r²SCAN ΔSCF on r²SCAN+rVV10 geometries run on β-Si3N4(0001) (6.0 NH2/nm², 6.0 NH/nm²), Ti atom (in Cl3H5HfN3Ti; bonded to 2 N and 3 Cl, and to N of the surface) of the adsorbed product of the step Hf-N-H* + TiCl4 → Hf-N-TiCl3* + HCl (earlier: HfCl4 binds at N-H and loses Cl as HCl, then NH3 replaces the grafted group's Cl with NH2, releasing HCl (three times)), coverage = 0.67/nm2 (remark: its lab check passed, but had no case like this; its calibration, in a metal, may not carry over; the product may have lower forms; less sure, as electrons probably drifted into a level that the hole pulls down; less sure for a transition metal in a compound) finished: core-level Ti 2p3/2 binding energy (from the vacuum level of the adsorbate-free surface, calibrated to one measured line) = 460.61 eV
PBEsol at r²SCAN's lattice run on zinc-blende gallium monoarsenide, complex of a Te atom occupying an As lattice site and interstitial H, charge 0, C3v symmetry, local vibrational mode: the 2nd highest of 2, a bend or wag of H across its bond to Ga, 2-fold degenerate finished: harmonic wavenumber (64-site cell, one k-point) = 719 cm-1
DFT-r2SCAN run on amorphous oxide with a metal composition of In:Ga:Zn = 4:1:1, O atom (bonded to 1 In and 2 Zn; 3.69 Å from the defect) at an O vacancy with one H 3.2 Å away (charge -1; as H on metal; the missing O was bonded to 2 In, 1 Ga and 1 Zn; the metals nearest to the vacant site are Ga at 1.5 Å, In at 1.9 Å, In at 2.1 Å, Ga at 3.7 Å and In at 3.8 Å) (remark: not checked against measurements; a learned potential made the glass; it may ionize in a larger cell; metals trap two of the electrons, and in HSE06 such forms are almost never as stable as charge +1; includes a lasting rearrangement of the glass; without the cell's charged background, about 0.2 eV higher per unit of positive charge; with the core hole its sign may differ) finished: initial-state O 1s binding-energy shift (relative to its element's mean in the defect-free film) = -0.57 eV, initial-state O 1s binding-energy shift (relative to the same atom without the defect) = 0.08 eV
LAK on r²SCAN geometries run on InGaZnO4 (R3m) with [La_Ga] = 7.7×10²⁰ cm⁻³ (6.25% of all Ga sites), crystalline, Ga and Zn in distinct layers, ordered neutral dopants, lattice constants fixed at pristine r2SCAN values, SOC neglected (remark: not checked against measurements) finished: shift of the valence band edge on doping (aligned at the host's cores) = 0.017 eV, spectral weight kept by the valence band edge = 96 %, share of the valence band edge on La = 0.1 %, shift of the conduction band edge on doping (aligned at the host's cores) = 0.099 eV, spectral weight kept by the conduction band edge = 94 %, share of the conduction band edge on La = 0.5 %